Simulation summary

Task: estimate the HSE06 on r2SCAN geometries result for a Zn atom (bonded to 5 O; to 4 O without the defect; 3.75 Å from the defect) at an O vacancy holding two H (charge 0; as two H on metals; the missing O was bonded to 1 Ga and 2 Zn; nearest metals Ga at 1.9 Å, Zn at 1.9 Å, Zn at 2.1 Å, Zn at 3.1 Å and Ga at 3.3 Å) in amorphous In-Ga-Zn oxide (In:Ga:Zn = 1:1:2) (remark: such values missed their lab check; a learned potential made the glass).
Answer: ⁶⁷Zn NQCC (C_Q) 13.6 MHz

Q: What does HSE06 on r2SCAN geometries give for a Zn atom (bonded to 4 O; 2.91 Å from the defect) at an O vacancy (charge +2; the missing O was bonded to 2 In and 2 Zn; nearest metals Zn at 2.1 Å, Zn at 2.5 Å, In at 2.5 Å, Zn at 2.9 Å and In at 2.9 Å) in amorphous In-Zn oxide (In:Zn = 1:3) (remark: such values missed their lab check; a learned potential made the glass; includes a lasting rearrangement of the glass)?
A: The ⁶⁷Zn NQCC (C_Q) is -19.8 MHz.

Q: What does r2SCAN give for a Zn atom (bonded to 4 O at 1.90 to 2.06 Å) in indium zinc oxide (amorphous, 1 In per 1 Zn) (defect-free, quenched sample 5) (remark: such values missed their lab check; a learned potential made the glass)?
A: The ⁶⁷Zn NQCC (C_Q) is -23.3 MHz and the quadrupolar asymmetry is 0.55.

Task: estimate the LAK on r2SCAN geometries result for a Zn atom (with a share of the trapped electrons; neighbours O at 2.00, 2.01 and 2.08 Å; nearest metal Zn at 2.39 Å; 2.55 Å from the defect) at interstitial H (charge -1; as a hydroxyl; nearest metals Ga at 2.4 Å, Zn at 2.5 Å, Zn at 3.1 Å, Ga at 3.1 Å and Zn at 3.2 Å) in gallium zinc oxide (amorphous, 2 Ga per 1 Zn) (remark: such values missed their lab check; a learned potential made the glass; it may ionize in a larger cell; metals trap two of the electrons).
Answer: ⁶⁷Zn NQCC (C_Q) -17.9 MHz and quadrupolar asymmetry 0.55

Task: estimate the r2SCAN result for a Zn atom (bonded to 5 O at 1.90 to 2.23 Å) in amorphous 2:1:2 indium-gallium-zinc oxide (defect-free, quenched sample 6) (remark: such values missed their lab check; a learned potential made the glass).
Answer: ⁶⁷Zn NQCC (C_Q) 25.8 MHz and quadrupolar asymmetry 0.83

Q: What does r2SCAN give for a Zn atom (bonded to 4 O at 1.93 to 2.00 Å) in indium zinc oxide (amorphous, 1 In per 2 Zn) (defect-free, quenched sample 6) (remark: such values missed their lab check; a learned potential made the glass)?
A: The ⁶⁷Zn NQCC (C_Q) is -4.8 MHz and the quadrupolar asymmetry is 0.23.

Q: What does r2SCAN give for a Zn atom (bonded to 5 O at 1.98 to 2.15 Å) in amorphous 5:1:3 indium-gallium-zinc oxide (defect-free, quenched sample 5) (remark: such values missed their lab check; a learned potential made the glass)?
A: The ⁶⁷Zn NQCC (C_Q) is 21.8 MHz and the quadrupolar asymmetry is 0.57.

Q: What does HSE06 on r2SCAN geometries give for a Zn atom (bonded to 4 O; 3.96 Å from the defect) at an O vacancy holding one H (charge +1; as H on metal; the missing O was bonded to 2 In and 2 Zn; nearest metals In at 1.8 Å, In at 2.1 Å, Zn at 2.4 Å, Zn at 2.7 Å and Zn at 2.9 Å) in amorphous 5:1:6 indium-gallium-zinc oxide (remark: such values missed their lab check; a learned potential made the glass; includes a lasting rearrangement of the glass)?
A: The ⁶⁷Zn NQCC (C_Q) is -9.2 MHz.

Task: estimate the LAK on r2SCAN geometries result for a Zn atom (bonded to 4 O; 2.89 Å from the defect) at interstitial H (charge +1; as a hydroxyl; nearest metals Zn at 2.3 Å, Zn at 2.4 Å, Zn at 2.8 Å, Zn at 2.9 Å and In at 2.9 Å) in amorphous 1:3:6 indium-gallium-zinc oxide (remark: such values missed their lab check; a learned potential made the glass).
Answer: ⁶⁷Zn NQCC (C_Q) -20.9 MHz

Q: What does LAK on r2SCAN geometries give for a Zn atom (bonded to 4 O; 2.74 Å from the defect) at interstitial H (charge -1; as H on metal; nearest metals Ga at 1.6 Å, Zn at 2.7 Å, Ga at 3.1 Å, Ga at 3.2 Å and Zn at 3.3 Å) in amorphous 1:4:1 indium-gallium-zinc oxide (remark: such values missed their lab check; a learned potential made the glass; usually not the lowest form at this charge)?
A: The ⁶⁷Zn NQCC (C_Q) is 21.9 MHz.

Q: What does LAK on r2SCAN geometries give for a Zn atom (bonded to 4 O; to 3 O without the defect; 3.66 Å from the defect) at an O vacancy holding two H (charge 0; as two H on metals; the missing O was bonded to 2 Ga and 1 Zn; nearest metals Zn at 1.7 Å, Ga at 2.3 Å, Ga at 2.3 Å, Zn at 3.4 Å and Ga at 3.4 Å) in amorphous Ga-Zn oxide (Ga:Zn = 1:2) (remark: such values missed their lab check; a learned potential made the glass; the sign means little, as η is near 1)?
A: The ⁶⁷Zn NQCC (C_Q) is 31.5 MHz.

Q: What does r2SCAN give for a Zn atom (bonded to 4 O and 1 H; to 5 O without the defect; 1.78 Å from the defect) at an O vacancy with one H 2.6 Å away (charge -1; as H on metal; the missing O was bonded to 3 In and 1 Zn; the metals nearest to the vacant site are In at 1.8 Å, Zn at 2.3 Å, In at 2.3 Å, In at 2.6 Å and Zn at 2.8 Å) in amorphous In-Ga-Zn oxide (In:Ga:Zn = 2:1:3) (remark: such values missed their lab check; a learned potential made the glass; it may ionize in a larger cell; metals trap two of the electrons, and in HSE06 such forms are almost never as stable as charge +1)?
A: The ⁶⁷Zn NQCC (C_Q) is 17.8 MHz and the quadrupolar asymmetry is 0.82.

Q: What does LAK on r2SCAN geometries give for a Zn atom (bonded to 4 O; 3.52 Å from the defect) at an O vacancy with one H 4.6 Å away (charge +1; as H on metal; the missing O was bonded to 1 In and 3 Zn; the metals nearest to the vacant site are Zn at 1.9 Å, Zn at 2.3 Å, In at 2.6 Å, Zn at 2.9 Å and Ga at 3.2 Å) in a-InGaZnO4 (cooling rate 270 K/ps) (remark: such values missed their lab check; a learned potential made the glass; includes a lasting rearrangement of the glass)?
A: The ⁶⁷Zn NQCC (C_Q) is -9.1 MHz.

Q: What does HSE06 on r2SCAN geometries give for a Zn atom (bonded to 4 O; 4.00 Å from the defect) at an O vacancy (charge 0; the missing O was bonded to 4 In; nearest metals In at 1.4 Å, In at 2.0 Å, In at 2.4 Å, In at 2.8 Å and Zn at 3.7 Å) in amorphous In-Zn oxide (In:Zn = 2:1) (remark: such values missed their lab check; a learned potential made the glass)?
A: The ⁶⁷Zn NQCC (C_Q) is 22.2 MHz.

Q: What does r2SCAN give for a Zn atom (bonded to 3 O; to 4 O without the defect; 1.75 Å from the defect) at an O vacancy (charge 0; the missing O was bonded to 1 In and 3 Zn; nearest metals Zn at 1.7 Å, In at 1.8 Å, Zn at 2.1 Å, Zn at 2.2 Å and Zn at 3.2 Å) in indium zinc oxide (amorphous, 1 In per 5 Zn) (remark: such values missed their lab check; a learned potential made the glass; includes a lasting rearrangement of the glass)?
A: The ⁶⁷Zn NQCC (C_Q) is -15.5 MHz and the quadrupolar asymmetry is 0.56.

Q: What does r2SCAN give for a Zn atom (bonded to 5 O at 1.94 to 2.38 Å) in gallium zinc oxide (amorphous, 1 Ga per 1 Zn) (defect-free, quenched sample 8) (remark: such values missed their lab check; a learned potential made the glass)?
A: The ⁶⁷Zn NQCC (C_Q) is 12.2 MHz and the quadrupolar asymmetry is 0.87.

Q: What does LAK on r2SCAN geometries give for a Zn atom (with a share of the trapped electrons; neighbours O at 1.94, 2.09 and 2.33 Å; nearest metal Ga at 2.49 Å; 1.63 Å from the defect) at an O vacancy (charge 0; the missing O was bonded to 2 Ga and 1 Zn; nearest metals Zn at 1.6 Å, Ga at 1.7 Å, Ga at 2.3 Å, Ga at 2.8 Å and Zn at 3.7 Å) in amorphous In-Ga-Zn oxide (In:Ga:Zn = 1:2:1) (remark: such values missed their lab check; a learned potential made the glass; the sign means little, as η is near 1)?
A: The ⁶⁷Zn NQCC (C_Q) is -28.8 MHz and the quadrupolar asymmetry is 0.94.

Q: What does r2SCAN give for a Zn atom (bonded to 3 O; 3.36 Å from the defect) at an O vacancy holding one H (charge -1; as H on metal; the missing O was bonded to 2 In and 2 Zn; nearest metals Zn at 1.7 Å, In at 2.2 Å, Zn at 2.3 Å, In at 2.6 Å and Zn at 3.7 Å) in amorphous In-Ga-Zn oxide (In:Ga:Zn = 3:1:1) (remark: such values missed their lab check; a learned potential made the glass; it may ionize in a larger cell; metals trap two of the electrons, and in HSE06 such forms are almost never as stable as charge +1)?
A: The ⁶⁷Zn NQCC (C_Q) is 45.9 MHz and the quadrupolar asymmetry is 0.23.

Q: What does r2SCAN give for a Zn atom (bonded to 5 O at 2.01 to 2.35 Å) in indium zinc oxide (amorphous, 5 In per 1 Zn) (defect-free, quenched sample 4) (remark: such values missed their lab check; a learned potential made the glass)?
A: The ⁶⁷Zn NQCC (C_Q) is 28.0 MHz and the quadrupolar asymmetry is 0.59.

Q: What does HSE06 on r2SCAN geometries give for a Zn atom (bonded to 4 O; 2.04 Å from the defect) at an O vacancy with one H 3.5 Å away (charge -1; as H on metal; the missing O was bonded to 1 Ga and 3 Zn; the metals nearest to the vacant site are Zn at 1.5 Å, Ga at 1.7 Å, Zn at 2.0 Å, In at 3.3 Å and Ga at 3.5 Å) in amorphous In-Ga-Zn oxide (In:Ga:Zn = 3:2:1) (remark: such values missed their lab check; a learned potential made the glass; metals trap two of the electrons, and in HSE06 such forms are almost never as stable as charge +1)?
A: The ⁶⁷Zn NQCC (C_Q) is -17.2 MHz.

Q: What does r2SCAN give for a Zn atom (neighbours O at 1.90, 1.97 and 2.06 Å; H at 1.63 Å; nearest metal Zn at 2.83 Å; 1.63 Å from the defect) at an O vacancy holding one H (charge +1; as H on metal; the missing O was bonded to 1 Ga and 2 Zn; nearest metals Zn at 1.7 Å, Zn at 1.9 Å, Ga at 2.4 Å, Zn at 2.8 Å and Zn at 2.8 Å) in gallium zinc oxide (amorphous, 1 Ga per 5 Zn) (remark: such values missed their lab check; a learned potential made the glass)?
A: The ⁶⁷Zn NQCC (C_Q) is 23.6 MHz and the quadrupolar asymmetry is 0.16.